Simulation summary

## H interstitial in amorphous In-Nb-O (In:Nb = 5:1), q = +1, hydroxyl site: O coordinated by Nb (2.18 Å), In (2.22 Å), In (2.51 Å), next O 2.23 Å away from H
r²SCAN results
remark: a learned potential made the glass; this method's wavenumbers just missed their lab check
harmonic O–H stretch wavenumber: 3645 1/cm
O–H bond length: 0.972 angstrom
Bader charge on H: 0.60 e

## c-silicon, silicon self-interstitial (Si_i), total spin moment of 1 μB in the +1 charge state and 0 μB in the 0 charge state, with a metastable structure in the 0 charge state
r²SCAN results
remark: one charge is never the lowest (negative U); one vibration describes it poorly; such values missed their lab check
S (q = +1, from the q = 0 geometry): 23
1D effective phonon energy ħΩ, charge +1, +1/0 CCD: 18 meV
S (q = 0, from the q = +1 geometry): 16
1D effective phonon energy ħΩ, charge 0, +1/0 CCD: 12 meV
spectral width of the emission at T = 0 K (e⁻ capture, initial q = +1): 0.08 eV

## pristine (001) facet of m-HfO2, surface O atom (bonded to Hf, and to C of the adsorbate; 0.6 Å above the adsorbate-free surface's top heavy atom) beside intact adsorbed Mo(CO)6, coverage 0.95 × 10¹⁴ cm⁻²
HSE06 ΔSCF on r2SCAN+rVV10 geometries results
remark: its lab check passed, but had no case like this; the surface is metastable, as it has a lower form; a bond of the surface opens
binding energy Eb of the oxygen 1s level with respect to the vacuum level of the surface without adsorbates (calibrated to one measured line): 537.25 eV
O 1s binding energy shift relative to the substrate peak: 1.20 eV

## O interstitial in amorphous In-Ga-O (In:Ga = 3:1), at a site where it relaxes in charge state 0 to a peroxide ion, with O–In bonds of 2.09 and 2.23 Å on one O and 2.20 and 2.22 Å on the other
r²SCAN results
remark: a learned potential made the glass; not checked against measurements, and a related check on crystals missed; a single hole may be bound too weakly; one site in one model
charge-state transition level (-/2-) under the CBM: 0.78 eV
charge-state transition level (-/2-) referenced to the VBM: 0.47 eV

## gas-phase reaction Hf(CH3O)(MeCp)2(CH3) + HOSiH2OSiH2OH → Hf(OSiH2OSiH2OH)(CH3O)(MeCp)(CH3) + MeCpH, path: direct proton transfer from the second OH; second reactant: a molecular model of a pair of neighbouring silanols; surface modeled: silica; MeCpH: 1-methylcyclopentadiene
r2SCAN-D4//ωB97X-D3(BJ) results
remark: not checked against measurements; part of the path wasn't followed, so the barrier may be higher
singlet TS enthalpy at 298 K with respect to the isolated reactants (step 2 of 2): 2.2 kJ mol⁻¹

## amorphous In-Ga-Zn-O (In:Ga:Zn = 10:1:1), O atom (bonded to 4 In; 3.70 Å from the defect) at interstitial H (charge -1; as a hydroxyl; nearest metals In at 2.7 Å, In at 2.8 Å, Zn at 2.9 Å, In at 3.2 Å and In at 3.3 Å)
r²SCAN results
remark: such values missed their lab check; a learned potential made the glass; it may ionize in a larger cell; metals trap two of the electrons, and in HSE06 such forms are almost never as stable as charge +1
¹⁷O QCC (C_Q): 2.22 MHz
electric field gradient asymmetry parameter: 0.83

## amorphous In-Ga-Zn-O (In:Ga:Zn = 2:3:1), Ga atom (bonded to 4 O; 3.84 Å from the defect) at an O vacancy holding one H (charge -1; as H on metal; the missing O was bonded to 1 In and 2 Ga; nearest metals In at 1.8 Å, Ga at 1.8 Å, Ga at 2.4 Å, Zn at 2.8 Å and In at 2.9 Å)
HSE06 on r2SCAN geometries results
remark: such values missed their lab check; a learned potential made the glass; metals trap two of the electrons, and in HSE06 such forms are almost never as stable as charge +1
⁷¹Ga quadrupole coupling C_Q (eQV_zz/h): 9.4 MHz

## Al(CH3)2Cl* → Al(CH3)Cl* + CH3* on Al/Ir-terminated IrAl(110) with 15.6 Ir/nm² preadsorbed, surface cell area 1.02 nm²
RPBE//rev-vdW-DF2 results
remark: the clean surface's value is doubtful; further bonds break past the saddle
difference in gas-referenced transition-state energy between the covered and clean surfaces (covered − clean): -0.25 eV

## α-cristobalite SiO2(101) with 4.9 single silanols per nm², C atom (in C10H10O3Sc; bonded to H and 2 C; C-C 1.35 to 1.47 Å) of the adsorbed product of the step O-Sc(C5H5)2* + O3 → O-Sc(C5H5)(C5H5O3)* (earlier: ScCp3 binds at O-H and loses Cp as CpH), coverage 0.61 per nm²
r2SCAN+rVV10 results
remark: the product may have lower forms
length of the C–H bond: 1.08 angstrom
vertical offset Δz from the highest non-H atom of the pre-adsorption surface: 3.2 angstrom

## pristine rhodium (111) substrate, Cl atom (bonded to W, and to Rh of the surface; one of 2 alike) of intact adsorbed WCl6, coverage 1.01 × 10¹⁴ cm⁻²
RPBE ΔSCF on r2SCAN+rVV10 geometries results
remark: its lab check passed, but had no case like this; at best metastable, as a reacted form is lower
Cl 2p3/2 binding energy (referenced to the Fermi level, calibrated to one measured line): 198.58 eV

## V_O + H near the interface of a-Al2O3 on a-SiO2, at a depth of 1.2 Å in amorphous Al2O3 from interface 2
HSE results
remark: one site in one model
integrated spin density in charge state +1: 0.00 Bohr magnetons
nearest-neighbor distance of the H atom, to Si, charge state +1: 1.463 angstrom
q_IAO(H), charge state +1: -0.18 e

## V_O near the amorphous-Al2O3/SnO(001) interface, within a-Al2O3, 4.9 Å beyond interface 2, first shell of 3 Al
r2SCAN+rVV10 results
remark: one site in one model; one charge is only metastable; the same calculation in HSE06 missed its lab check
+1/0 trap level above the SnO valence band edge: -0.45 eV

## Si dangling bond (backed by three O) with added S near the interface of SiO2 on Si0.75Ge0.25(001) strained to Si, at a depth of 3.6 Å in amorphous SiO2 from interface 2
HISS results
remark: one site in one model; shallow levels aren't counted; a lower structure may be missing
stable charge state at the VBM of Si0.75Ge0.25: 0.00 e
equilibrium charge state with EF at the conduction band edge of Si0.75Ge0.25: -1 e

## amorphous In-Ga-Zn-O (In:Ga:Zn = 3:2:1), 10 non-hydroxyl O atoms (those within 4 Å of the defect) at interstitial H (charge -1; as a hydroxyl; nearest metals Ga at 2.6 Å, In at 2.7 Å, In at 2.8 Å, In at 3.0 Å and In at 3.4 Å)
r²SCAN results
remark: not checked against measurements; a learned potential made the glass; it may ionize in a larger cell; metals trap two of the electrons, and in HSE06 such forms are almost never as stable as charge +1; without the cell's charged background, about 0.2 eV higher per unit of positive charge
average initial-state O 1s core-level binding energy shift relative to the same atoms in the defect-free structure: -0.12 eV

## amorphous Ga2O3, 13 O atoms (those within 4 Å of the defect) at an O vacancy (charge 0; the missing O was bonded to 3 Ga; nearest metals Ga at 2.1 Å, Ga at 2.1 Å, Ga at 2.3 Å, Ga at 3.0 Å and Ga at 3.2 Å)
r²SCAN results
remark: not checked against measurements; a learned potential made the glass
average initial-state O 1s core-level binding energy shift relative to the same atoms in the defect-free structure: 0.08 eV

## extra tantalum atom in CH2-bridged organosilicate glass (SiCOH) with a CH2 bridge fraction of 0.25, EF halfway between the valence and conduction band edges
r2SCAN+rVV10 on r2SCAN geometries results
remark: not checked against measurements; the glass is a bond-switching model; no lower charge was tried
lowest-energy charge state: 0.00 e

## hydroxylated wurtzite ZnO(10-10) slab with surface densities of 3.0 terminal OH, 3.0 bridging OH and 3.0 H2O per nm², S atom (in C2H5S; bonded to C, and to Zn of the surface; accepting 2 H bonds from O) of reacted EtSH (split into C2H5S (on Zn) and H2O (with OH from the slab, with no bond to the surface)), coverage 0.75 × 10¹⁴ cm⁻²
PBEsol ΔSCF on r2SCAN+rVV10 geometries results
remark: its lab check passed, but had no case like this; other products may be lower
binding energy Eb of the sulfur 2p3/2 level with respect to the vacuum level of the surface without adsorbates (calibrated to one measured line): 166.29 eV

## splitting of surface-bound CH3CH2OH into surface-bound CH3CH2O and one hydrogen adatom on iridium (111) precovered with methylcyclopentadienyl at an areal density of 1.9 nm⁻², surface cell area 1.61 nm²
harmonic transition-state theory on optB88-vdW//rev-vdW-DF2 results
remark: the same calculation in rev-vdW-DF2 missed its lab check on clean surfaces' barriers
log10 k_fwd (s⁻¹) at 200 °C: 7.2
log10 k_fwd (s⁻¹) at 300 °C: 8.1
log10 k_fwd (s⁻¹) at 400 °C: 8.7
common logarithm of the rate constant of the back reaction in s⁻¹ per site, at 300 °C and unit coverages: 8.1

## Bi/Cu(100) (single adatom)
RPBE results
remark: the same calculation in r2SCAN+rVV10 missed its lab check on metal adatoms
adsorption energy referenced to the isolated gas-phase atom (negative if bound): -2.672 eV

## aluminum (Fm-3m), helium hopping between interstitial positions, He in 4-fold Al coordination at the rate-determining saddle point for three-dimensional diffusion
r²SCAN results
minimum He-Al distance: 2.04 angstrom
separation of the helium atom from the closest ideal He-neighboring aluminum lattice site: 1.63 angstrom
He hop length: 1.73 angstrom

## polar Pca2₁ phase of Hf0.25Zr0.75O2 with 12.5 cat.% Al and compensating vacancies on 3.12% of O sites, unstressed, disorder represented by a single Zr21Hf7Al4O62 quasirandom cell
GGA-PBEsol results
remark: not checked against measurements; a more distorted form of the stress-free polar phase is lower
lattice parameter a: 5.222 angstrom
b: 5.010 angstrom
c-axis lattice parameter: 5.055 angstrom

## zinc and zirconium co-doped AlN, hexagonal BN-like polymorph with planarity enforced, 16.7% and 16.7% of cation sites respectively, on a wurtzite-phase (0001) template at +1% epitaxial strain, single quasirandom Al32Zn8Zr8N48 supercell
DFT-LDA results
remark: not checked against measurements
lattice parameter a: 3.232 angstrom
c-axis lattice parameter: 4.521 angstrom

## AlH2Cl* on Al-terminated NiAl(100)
detailed balance with unit sticking on r2SCAN+rVV10//rev-vdW-DF2 results
remark: the same calculation in rev-vdW-DF2 missed its lab check on binding energies
log10 of the desorption rate constant in s⁻¹ at 200 °C: -14.2
log10 of the desorption rate constant in s⁻¹ at 300 °C: -8.8
log10 of the desorption rate constant in s⁻¹ at 400 °C: -5.1

## an O vacancy with added N near the interface of amorphous HfO2 on amorphous InGaZn4O7, 2.7 Å into the amorphous InGaZn4O7 from interface 1
HISS results
remark: one site in one model; one charge is only metastable; the glass itself may hold the carrier; the defect moves or rebonds away from this site; includes a wider rearrangement of the stack; an unsure charge correction; its depth differs with its charge; the same calculation in HSE06 missed its lab check
ε(+3/+2) − E_VBM, a-InGaZn4O7: 3.52 eV

## Li-doped m-Hf0.5Zr0.5O2 (P21/c), 6.25 cat% Li, with 4.69% compensating O vacancies, unstressed, disorder represented by a single Hf15Zr15Li2O61 quasirandom cell
r2SCAN+rVV10 results
effective coordination number (ECN) of Li: 4.3
mean Li bond length: 2.043 angstrom
effective coordination number (ECN) of Hf: 6.5
mean Hf bond length: 2.116 angstrom
effective coordination number (ECN) of Zr: 6.4
mean Zr bond length: 2.129 angstrom

## reaction Pt(acac)2(g) + Si2H6(g) → Pt(s) + 2 SiH3OC(CH3)(CHC(CH3)(O))(g), acac: acetylacetonate
CCSD(T) with measured sublimation enthalpies results
change in enthalpy on reaction, ΔH, at 298 K: -2.40 eV

## Si-Si bond cleavage in SiH(OSiH3)2-SiH3 (a cluster model of the native oxide on silicon) by OH⁻ in aqueous solution, extra explicit waters: 3, etchant: 1 M, mechanism: associative
ωB97M-V/SMD//B3LYP-D4 results
remark: this method missed its lab check
in vacuo electronic energy contribution to the free energy of activation at 25 °C: -80.9 kJ mol⁻¹
ΔΔG‡_solv (continuum model, 25 °C): 53.2 kJ mol⁻¹
zero-point energy contribution to the Gibbs free energy of activation at 25 °C: 4.2 kJ mol⁻¹
thermal enthalpy contribution to ΔG‡ at 25 °C: -3.2 kJ mol⁻¹
−TΔ‡S (25 °C): 62.5 kJ mol⁻¹

## c-indium(III) oxide, vacancy-gallium pair (V_In–Ga_In), In sites with 6 O ligands, mean bond length 2.19 Å, and 6 O ligands, mean bond length 2.19 Å, net spin moment 0 μB when the charge is -1 and 1 μB when it is -2, metastable geometry at charge -1
DD-r2SCAN results
remark: a lower electronic state was found; one charge is never the lowest (negative U); one vibration describes it poorly; the host also self-traps holes; such barriers missed their lab check, and real ones can be far lower
ΔEb for hole capture, q = -2 (classical, from potential energy curves along the configuration coordinate): 0.12 eV

## reaction Ru(cymene)(chd)* → Ru(cymene)* + chd* on Ru(10-15) precovered with 5.9 NH per nm², 1.69 nm² cell, chd: 1,3-cyclohexadiene, cymene: p-cymene
harmonic transition-state theory on rev-vdW-DF2 results
remark: this method missed its lab check on clean surfaces' barriers; the layer rearranges into a higher form than its reference, and a lower one may exist; an adsorbate's ring lies on the surface, and has nearly left its metal; an adsorbed state may be short-lived; the search may have missed a lower arrangement of the layer; may be too fast, as any rise to the separated fragments isn't counted
log10 k_fwd (s⁻¹) at 200 °C: 10.6
log10 k_fwd (s⁻¹) at 300 °C: 11.1
log10 k_fwd (s⁻¹) at 400 °C: 11.4

## reaction MoHCp(CO)3* → MoHCp(CO)2* + CO* on Mo(110) precovered with 11.4 O per nm², surface cell area 1.75 nm²
r2SCAN+rVV10//rev-vdW-DF2 results
remark: the same calculation in rev-vdW-DF2 missed its lab check on clean surfaces' barriers; a bond is so stretched that an adsorbate may be little more than its pieces; it may split as it lands; the layer has a lower arrangement that the search missed
activation barrier relative to the adsorbed reactant: 0.48 eV

## first TS for cleaving the Si-O bond of an organosilicate low-k cluster, Si(CH3)(OH)2-OSiH3, by aqueous HF2⁻, 2 further explicit waters, etchant at 1 mol/L, associative path; at this point: Si-F forms
B3LYP-D4/C-PCM results
interatomic distance r(Si-O) for the bond to the departing group: 1.695 angstrom
abs(ν_imag): 133 1/cm
forming Si–F bond distance: 2.151 angstrom
attack angle relative to the bond to the leaving group: 174 degrees

## wurtzite gallium(III) nitride (P6_3mc), rhenium substitutional on gallium (Re_Ga), charge +3, spin 1/2, about Cs symmetry, nucleus: Ga with 4 N at 1.91 to 2.08 Å, 3.25 Å from the atom with the most spin, mean of 2 alike
HSE results
remark: the isotropic part lacks core polarization
smallest-magnitude principal value of the ⁶⁹Ga hyperfine tensor: 54.0 MHz
middle principal value of A(⁶⁹Ga) by magnitude: 54.3 MHz
⁶⁹Ga A-tensor eigenvalue of largest magnitude: 71.8 MHz